DFT results

[r2SCAN] Al2MoO6 (space group P42/mnm): Δa/a (%) per 1% ΔV/V = 0.38, Δc/c (%) per 1% ΔV/V = 0.24
[r2SCAN] Ca2InN (space group Cmcm): Δa/a (%) per 1% ΔV/V = 0.30, percentage b-axis strain at 1% volumetric strain = 0.47, Δc/c (%) per 1% ΔV/V = 0.22
[r2SCAN] CaCo2As2 (space group I4/mmm): Δa/a (%) per 1% ΔV/V = 0.25, Δc/c (%) per 1% ΔV/V = 0.51
[r2SCAN] Pt3Sb (space group I4/mmm): Δa/a (%) per 1% ΔV/V = 0.23, Δc/c (%) per 1% ΔV/V = 0.55
[r2SCAN+rVV10] CaAl2Si2-type BaMg2As2 (space group P-3m1): Δa/a (%) per 1% ΔV/V = 0.34, Δc/c (%) per 1% ΔV/V = 0.32
[r2SCAN] YCu2 (space group Imma): Δa/a (%) per 1% ΔV/V = 0.10, percentage b-axis strain at 1% volumetric strain = 0.56, Δc/c (%) per 1% ΔV/V = 0.34
[r2SCAN] Zr2Co (space group I4/mcm): Δa/a (%) per 1% ΔV/V = 0.28, Δc/c (%) per 1% ΔV/V = 0.44
[r2SCAN] ErNiSi3 (space group Cmmm): Δa/a (%) per 1% ΔV/V = 0.35, percentage b-axis strain at 1% volumetric strain = 0.23, Δc/c (%) per 1% ΔV/V = 0.42